Relaxed structures from a DFT study of Ni on Ga's site at the P core of the 30° Shockley partial in GaP (F-43m)

They can include metastable forms and reference structures, such as a clean host or a free molecule. Learned potentials proposed many of the starting structures, and made any amorphous part.

The defect in the dipole's cell (Ga287NiP288, charge +1), relaxed in r2SCAN:
576
Lattice="20.6184 -18.908 0.9328 19.5518 18.908 -0.8187 0 0 15.4207" pbc="T T T"
P 12.014 9.036 -0.34
Ga 27.62 9.845 -0.282
P 16.534 5.895 -0.174
Ga 25.432 6.688 -0.191
P 18.736 9.031 -0.159
P 25.411 9.039 -0.202
Ga 14.257 9.817 -0.227
Ga 20.962 9.813 -0.153
P 14.282 12.188 -0.21
Ga 23.183 12.951 -0.151
P 21.069 2.742 -0.059
Ga 16.595 3.538 -0.108
Ga 23.278 3.537 -0.081
P 23.222 5.892 -0.14
Ga 18.761 6.673 -0.142
P 20.962 12.168 -0.124
Ga 16.526 12.967 -0.137
P 16.585 15.332 -0.061
P 23.197 15.298 -0.081
Ga 18.832 16.131 -0.031
P 12.446 -0.428 0.129
Ga 14.606 0.398 0.053
Ga 21.179 0.385 0.056
Ga 25.826 -2.76 0.248
Ga 12.476 -2.787 0.264
P 28.166 -6.689 0.399
P 30.421 -3.466 0.406
Ga 10.303 -6.01 0.451
Ga 30.403 -5.866 0.49
P 10.321 -3.692 0.46
P 8.067 -6.727 0.56
Ga 5.85 -2.82 0.649
Ga 32.691 -2.74 0.801
P 6.021 -0.506 0.947
P 39.625 -0.408 1.044
Ga 3.862 0.363 0.984
Ga 37.428 0.405 1.092
P 32.9 -0.374 1.165
P 4.099 2.724 1.179
Ga 6.402 3.397 1.325
Ga 33.195 3.64 1.421
P 6.413 5.812 1.366
P 33.208 5.978 1.464
Ga 8.643 6.632 1.518
P 9.06 -0.438 1.552
P 10.99 2.719 1.637
P 30.975 2.92 1.623
Ga 28.752 6.748 1.613
P 28.743 9.088 1.627
Ga 10.892 9.837 1.565
Ga 13.21 3.533 1.734
P 13.166 5.895 1.662
P 26.557 5.915 1.729
Ga 15.4 6.677 1.739
P 15.386 9.041 1.714
Ga 24.298 9.822 1.735
P 17.725 2.748 1.844
Ga 26.595 3.561 1.79
P 19.884 5.889 1.795
Ga 22.104 6.677 1.787
P 22.079 9.033 1.771
Ga 17.62 9.82 1.765
P 17.633 12.182 1.793
P 24.296 12.174 1.759
Ga 19.865 12.968 1.812
P 24.401 2.749 1.851
Ga 19.944 3.532 1.857
P 19.909 15.327 1.888
Ga 22.138 16.128 1.877
P 15.645 -0.395 2.029
P 22.324 -0.407 1.987
P 28.924 -0.396 1.97
Ga 11.219 0.384 1.957
Ga 17.856 0.393 1.994
Ga 24.527 0.392 1.963
Ga 30.977 0.642 2.011
P 18.018 -16.138 2.106
Ga 20.254 -15.347 2.084
P 20.234 -3.545 2.11
Ga 15.769 -2.752 2.127
Ga 22.456 -2.766 2.119
P 20.305 -12.985 2.162
Ga 15.879 -12.164 2.212
Ga 22.545 -12.21 2.183
P 15.872 -9.814 2.236
P 22.557 -9.844 2.207
Ga 18.096 -9.037 2.2
P 18.068 -6.681 2.183
P 24.783 -6.703 2.229
Ga 20.293 -5.904 2.174
P 13.563 -3.548 2.207
P 26.978 -3.543 2.215
Ga 24.796 -9.073 2.257
Ga 13.608 -5.903 2.252
Ga 27.016 -5.915 2.3
Ga 9.125 -2.751 2.273
Ga 29.214 -2.747 2.271
P 29.28 -9.886 2.402
Ga 11.416 -9.05 2.361
P 11.399 -6.704 2.387
P 31.53 -6.682 2.449
Ga 6.958 -5.944 2.503
P 6.96 -3.605 2.541
Ga 33.782 -5.928 2.642
Ni 7.241 0.368 2.592
P 33.835 -3.556 2.715
Ga 36.103 -2.782 2.808
P 2.713 -0.417 2.866
Ga 0.53 0.402 2.899
P 36.323 -0.416 3.005
Ga 34.153 0.406 3.07
P 7.592 2.498 3.241
P 34.262 2.778 3.304
Ga 32.101 6.745 3.413
Ga 9.763 3.432 3.501
P 9.788 5.83 3.471
P 29.863 6.028 3.537
P 12.019 9.039 3.518
Ga 29.857 3.711 3.551
Ga 12.015 6.657 3.567
Ga 14.257 9.822 3.63
Ga 27.63 9.851 3.573
P 14.278 12.194 3.65
P 14.35 2.746 3.704
P 27.714 2.774 3.714
P 16.529 5.891 3.682
P 23.229 5.895 3.714
Ga 18.759 6.674 3.714
Ga 25.439 6.696 3.662
P 18.741 9.036 3.695
P 25.417 9.048 3.652
Ga 20.968 9.826 3.701
P 20.981 12.187 3.728
Ga 16.521 12.968 3.723
Ga 23.207 12.988 3.699
P 21.076 2.744 3.794
Ga 16.583 3.529 3.751
Ga 23.283 3.538 3.773
P 16.571 15.333 3.805
P 23.261 15.35 3.768
Ga 18.814 16.13 3.828
P 19.005 -0.401 3.915
P 25.614 -0.41 3.926
Ga 14.448 0.394 3.917
Ga 21.21 0.388 3.905
Ga 27.788 0.409 3.877
P 21.343 -16.142 4.006
Ga 23.6 -15.366 4.029
Ga 19.112 -2.758 4.028
P 12.2 -0.404 4
Ga 16.93 -15.331 4.051
P 16.97 -12.972 4.123
P 23.653 -12.998 4.11
Ga 19.2 -12.19 4.096
P 19.205 -9.83 4.124
Ga 21.437 -9.053 4.129
P 21.415 -6.691 4.111
Ga 16.954 -5.9 4.112
Ga 23.647 -5.919 4.14
P 23.591 -3.556 4.069
P 16.899 -3.544 4.051
Ga 12.416 -2.753 4.116
Ga 25.816 -2.766 4.108
Ga 25.905 -12.234 4.182
P 25.922 -9.858 4.196
Ga 14.762 -9.036 4.175
P 14.737 -6.686 4.164
P 12.546 -9.826 4.255
Ga 28.161 -9.069 4.301
P 28.168 -6.684 4.252
Ga 10.247 -5.859 4.29
Ga 30.408 -5.869 4.344
P 10.189 -3.468 4.277
P 30.432 -3.471 4.259
P 8.059 -6.708 4.416
Ga 5.925 -2.683 4.472
P 6.159 -0.298 4.452
Ga 32.714 -2.764 4.64
Ga 3.927 0.392 4.763
P 39.572 -0.408 4.917
Ga 30.966 0.64 4.948
P 33.015 -0.408 4.982
Ga 37.384 0.407 4.975
P 4.109 2.758 5.012
Ga 6.408 3.488 5.048
P 6.409 5.868 5.175
Ga 33.206 3.637 5.254
P 33.211 5.975 5.32
P 30.991 2.904 5.427
Ga 8.649 6.648 5.353
Ga 10.894 9.845 5.419
P 10.96 2.681 5.513
P 13.156 5.875 5.523
Ga 28.751 6.751 5.489
P 28.744 9.09 5.488
Ga 13.197 3.505 5.605
Ga 26.591 3.563 5.633
P 19.886 5.89 5.648
P 26.555 5.917 5.586
Ga 15.393 6.667 5.595
Ga 22.105 6.678 5.639
P 15.384 9.033 5.567
P 22.079 9.034 5.625
Ga 17.62 9.816 5.619
Ga 24.296 9.823 5.587
P 17.637 12.18 5.645
P 24.288 12.176 5.615
P 17.729 2.748 5.695
P 24.399 2.748 5.709
Ga 19.948 3.532 5.709
Ga 19.869 12.971 5.662
P 19.919 15.332 5.734
Ga 22.149 16.14 5.708
P 15.661 -0.401 5.818
P 29.028 -0.365 5.785
Ga 17.866 0.392 5.812
Ga 24.513 0.392 5.842
Ga 20.241 -15.341 5.94
P 22.314 -0.408 5.859
P 18.006 -16.136 5.966
P 20.3 -12.98 6.017
Ga 22.539 -12.201 6.032
P 18.068 -6.681 6.043
Ga 20.293 -5.905 6.032
P 13.564 -3.556 6.022
P 20.233 -3.545 5.971
Ga 15.77 -2.757 5.963
Ga 22.454 -2.767 5.978
Ga 11.164 0.368 6.018
Ga 15.881 -12.164 6.066
P 15.872 -9.813 6.095
P 22.556 -9.836 6.06
Ga 24.796 -9.065 6.11
Ga 18.097 -9.038 6.057
P 24.787 -6.695 6.083
Ga 13.611 -5.91 6.089
P 26.991 -3.532 6.067
Ga 29.227 -2.721 6.113
Ga 11.416 -9.052 6.179
P 11.398 -6.706 6.167
Ga 27.022 -5.906 6.154
P 29.283 -9.874 6.254
P 31.53 -6.676 6.308
Ga 9.151 -2.864 6.341
Ga 6.94 -5.926 6.35
P 6.93 -3.572 6.401
Ga 33.779 -5.919 6.504
P 33.824 -3.544 6.586
Ga 7.043 0.412 6.579
Ga 36.088 -2.769 6.672
P 2.741 -0.4 6.657
Ga 0.55 0.406 6.719
P 36.251 -0.399 6.888
P 9.133 -0.577 7.018
Ga 34.06 0.452 6.976
P 7.47 2.726 7.04
P 34.241 2.804 7.17
P 9.77 5.84 7.323
Ga 32.096 6.753 7.266
Ga 9.758 3.453 7.352
Ga 29.874 3.62 7.393
P 29.879 5.967 7.386
Ga 12.009 6.657 7.42
P 12.016 9.039 7.371
Ga 27.615 9.852 7.421
P 16.536 5.897 7.537
Ga 25.432 6.688 7.518
P 25.409 9.041 7.506
Ga 14.258 9.818 7.482
P 14.283 12.19 7.501
P 14.38 2.742 7.56
P 27.707 2.783 7.564
Ga 16.599 3.539 7.605
Ga 23.278 3.537 7.629
P 23.222 5.893 7.569
Ga 18.764 6.676 7.569
P 18.739 9.035 7.551
Ga 20.965 9.82 7.557
P 20.967 12.178 7.585
Ga 16.527 12.968 7.573
Ga 23.188 12.968 7.556
P 23.208 15.323 7.623
Ga 27.872 0.44 7.691
P 21.07 2.742 7.651
P 16.585 15.334 7.65
Ga 18.832 16.134 7.678
P 12.463 -0.439 7.828
P 18.966 -0.4 7.774
P 25.676 -0.399 7.768
Ga 14.62 0.396 7.756
Ga 21.179 0.384 7.765
P 21.347 -16.138 7.851
Ga 16.922 -15.329 7.911
Ga 23.598 -15.346 7.862
P 16.881 -3.539 7.906
P 23.599 -3.55 7.924
Ga 19.099 -2.757 7.883
P 16.968 -12.971 7.981
P 23.651 -12.986 7.959
Ga 19.199 -12.189 7.954
Ga 25.904 -12.233 8.024
P 25.922 -9.856 8.049
P 19.207 -9.829 7.981
Ga 21.439 -9.052 7.986
Ga 14.753 -9.034 8.03
P 14.722 -6.68 8.02
P 21.419 -6.69 7.967
Ga 16.943 -5.897 7.967
Ga 23.651 -5.915 7.995
Ga 12.485 -2.801 7.969
Ga 25.826 -2.759 7.959
P 12.527 -9.806 8.108
P 28.167 -6.682 8.109
Ga 10.31 -6.04 8.142
P 10.335 -3.73 8.136
P 30.422 -3.463 8.117
Ga 28.161 -9.067 8.155
Ga 30.405 -5.862 8.2
P 8.061 -6.715 8.254
Ga 5.86 -2.773 8.366
Ga 32.693 -2.738 8.513
P 5.904 -0.4 8.485
Ga 3.755 0.42 8.635
P 39.618 -0.404 8.76
Ga 37.423 0.406 8.808
P 32.904 -0.373 8.88
P 4.062 2.768 8.871
Ga 6.339 3.528 8.947
P 6.39 5.893 9.045
Ga 33.196 3.642 9.134
P 33.208 5.98 9.176
Ga 8.643 6.647 9.217
P 9.198 -0.59 9.288
P 10.989 2.697 9.339
P 30.976 2.92 9.335
Ga 28.752 6.748 9.319
P 28.742 9.088 9.328
Ga 10.894 9.842 9.274
Ga 13.214 3.526 9.447
P 13.164 5.889 9.372
P 26.557 5.914 9.438
Ga 15.399 6.674 9.449
P 15.385 9.039 9.424
Ga 24.297 9.82 9.443
Ga 26.595 3.56 9.5
P 19.885 5.889 9.505
Ga 22.104 6.676 9.497
P 22.078 9.033 9.481
Ga 17.62 9.82 9.475
P 17.634 12.183 9.503
P 24.293 12.173 9.465
Ga 19.867 12.97 9.522
P 17.728 2.747 9.556
P 24.401 2.748 9.561
Ga 19.946 3.532 9.567
P 19.914 15.331 9.597
Ga 22.145 16.129 9.581
P 15.651 -0.398 9.737
P 22.324 -0.408 9.698
P 28.925 -0.395 9.681
Ga 11.295 0.371 9.682
Ga 17.861 0.391 9.703
Ga 24.527 0.391 9.673
Ga 30.979 0.642 9.726
P 18.015 -16.136 9.817
Ga 20.249 -15.342 9.792
P 20.233 -3.546 9.821
Ga 15.774 -2.755 9.836
Ga 22.456 -2.767 9.83
P 20.303 -12.982 9.873
Ga 15.88 -12.164 9.924
Ga 22.541 -12.202 9.891
P 15.872 -9.813 9.948
P 22.556 -9.839 9.919
Ga 18.097 -9.038 9.911
P 18.068 -6.681 9.894
P 24.783 -6.699 9.94
Ga 20.294 -5.905 9.886
P 13.568 -3.555 9.915
P 26.978 -3.541 9.925
Ga 24.795 -9.069 9.966
Ga 13.611 -5.911 9.96
Ga 27.017 -5.912 10.011
Ga 9.181 -2.876 9.988
Ga 29.214 -2.745 9.982
P 29.28 -9.875 10.11
Ga 11.418 -9.057 10.068
P 11.401 -6.713 10.09
P 31.532 -6.678 10.16
Ga 6.954 -5.949 10.203
P 6.966 -3.601 10.242
Ga 7.199 0.388 10.317
Ga 33.784 -5.926 10.353
P 33.837 -3.555 10.426
Ga 36.105 -2.781 10.52
P 2.724 -0.412 10.568
Ga 0.533 0.402 10.615
P 36.329 -0.415 10.725
Ga 34.158 0.407 10.786
P 7.502 2.698 10.865
P 34.264 2.78 11.017
Ga 32.1 6.748 11.126
Ga 9.782 3.434 11.196
P 9.776 5.827 11.176
P 29.862 6.03 11.246
P 12.015 9.036 11.227
Ga 29.857 3.713 11.261
Ga 12.012 6.653 11.276
Ga 14.256 9.819 11.34
Ga 27.63 9.843 11.277
P 14.353 2.742 11.415
P 27.713 2.775 11.424
P 16.528 5.889 11.393
P 23.228 5.893 11.424
Ga 18.758 6.672 11.425
Ga 25.439 6.693 11.371
P 18.739 9.033 11.405
P 25.416 9.045 11.36
Ga 20.966 9.82 11.412
P 14.278 12.192 11.36
P 20.976 12.18 11.439
Ga 16.522 12.967 11.433
Ga 23.203 12.969 11.411
P 21.077 2.743 11.505
Ga 16.586 3.528 11.462
Ga 23.283 3.537 11.483
P 16.576 15.333 11.515
P 23.251 15.328 11.476
Ga 18.821 16.13 11.54
P 19.005 -0.402 11.627
P 25.613 -0.41 11.637
Ga 14.47 0.391 11.633
Ga 21.21 0.387 11.616
Ga 27.788 0.409 11.587
P 21.338 -16.14 11.716
Ga 23.585 -15.35 11.74
Ga 19.112 -2.759 11.739
P 12.23 -0.415 11.724
Ga 16.932 -15.331 11.765
P 16.972 -12.972 11.837
P 23.648 -12.989 11.824
Ga 19.202 -12.191 11.811
P 19.206 -9.83 11.838
Ga 21.438 -9.055 11.845
P 21.415 -6.693 11.824
Ga 16.953 -5.9 11.823
P 23.591 -3.558 11.782
P 16.899 -3.544 11.763
Ga 12.433 -2.767 11.83
Ga 25.816 -2.767 11.819
Ga 25.895 -12.221 11.899
P 25.92 -9.849 11.911
Ga 14.761 -9.036 11.887
P 14.735 -6.686 11.877
Ga 23.648 -5.923 11.855
P 12.543 -9.823 11.97
Ga 28.161 -9.067 12.013
P 28.168 -6.682 11.964
Ga 10.257 -5.888 12.007
P 10.215 -3.505 12.007
P 30.433 -3.47 11.97
P 8.061 -6.718 12.116
Ga 30.408 -5.868 12.055
Ga 5.93 -2.791 12.222
P 6.17 -0.431 12.328
Ga 32.714 -2.764 12.35
Ga 3.939 0.383 12.461
P 39.597 -0.41 12.643
P 33.013 -0.408 12.694
Ga 37.402 0.406 12.693
Ga 30.965 0.641 12.659
P 4.096 2.745 12.719
Ga 6.363 3.499 12.807
P 6.403 5.872 12.893
Ga 33.206 3.638 12.966
P 33.21 5.977 13.032
P 30.991 2.906 13.137
Ga 8.648 6.643 13.07
Ga 10.893 9.842 13.13
P 10.948 2.677 13.217
P 13.152 5.874 13.232
Ga 28.75 6.753 13.199
P 28.742 9.091 13.198
Ga 13.192 3.504 13.311
Ga 26.591 3.564 13.343
P 26.555 5.918 13.296
Ga 15.391 6.665 13.305
Ga 22.104 6.673 13.349
P 15.382 9.032 13.277
P 22.076 9.028 13.336
Ga 17.618 9.814 13.33
Ga 24.295 9.813 13.299
P 24.287 12.163 13.328
P 17.73 2.747 13.406
P 24.398 2.748 13.42
Ga 19.948 3.531 13.419
P 19.885 5.888 13.358
P 17.637 12.178 13.356
Ga 19.87 12.967 13.375
P 19.923 15.329 13.445
Ga 22.158 16.128 13.426
P 15.664 -0.401 13.54
P 29.028 -0.365 13.496
Ga 17.868 0.391 13.527
P 22.313 -0.408 13.57
Ga 24.512 0.392 13.553
P 18.012 -16.137 13.68
Ga 20.249 -15.345 13.66
P 20.304 -12.984 13.733
Ga 20.292 -5.905 13.744
P 13.567 -3.555 13.744
P 20.232 -3.546 13.682
Ga 15.772 -2.757 13.678
Ga 22.454 -2.767 13.689
Ga 11.165 0.363 13.721
Ga 15.881 -12.164 13.778
Ga 22.544 -12.207 13.758
P 15.871 -9.813 13.807
P 22.558 -9.842 13.778
Ga 24.8 -9.076 13.834
Ga 18.096 -9.038 13.769
P 18.067 -6.681 13.755
P 24.788 -6.702 13.799
Ga 13.611 -5.909 13.804
P 26.99 -3.533 13.778
Ga 29.227 -2.722 13.824
Ga 11.414 -9.048 13.899
P 11.396 -6.701 13.898
Ga 27.022 -5.908 13.866
P 29.282 -9.879 13.964
P 31.529 -6.678 14.018
Ga 6.952 -5.972 14.069
P 6.95 -3.638 14.132
Ga 9.154 -2.876 14.056
Ga 33.779 -5.921 14.214
P 33.824 -3.545 14.296
Ga 36.09 -2.771 14.382
P 2.811 -0.416 14.391
Ga 0.599 0.394 14.446
Ga 7.063 0.356 14.422
P 36.253 -0.4 14.597
P 9.163 -0.592 14.699
Ga 34.062 0.451 14.685
P 7.468 2.69 14.754
P 34.243 2.803 14.88
P 9.767 5.833 15.035
Ga 32.094 6.754 14.978
Ga 9.755 3.442 15.072
Ga 29.873 3.622 15.104
P 29.878 5.97 15.098
Ga 12.006 6.654 15.132
P 14.374 2.744 15.268
P 27.707 2.784 15.275
Ga 27.871 0.44 15.401
P 18.966 -0.399 15.488
P 25.675 -0.399 15.478
P 21.362 -16.147 15.569
Ga 23.618 -15.376 15.604
Ga 16.924 -15.33 15.623
P 23.599 -3.55 15.634
P 16.882 -3.538 15.62
Ga 19.099 -2.756 15.595
P 16.969 -12.972 15.692
P 23.662 -13.009 15.68
Ga 19.199 -12.191 15.666
P 19.207 -9.83 15.692
Ga 21.439 -9.053 15.699
Ga 14.751 -9.032 15.742
P 14.721 -6.678 15.734
P 21.419 -6.691 15.678
Ga 16.942 -5.896 15.679
Ga 23.651 -5.915 15.707
Ga 25.919 -12.27 15.772
P 25.928 -9.882 15.773
P 12.526 -9.805 15.823
Ga 28.161 -9.076 15.87
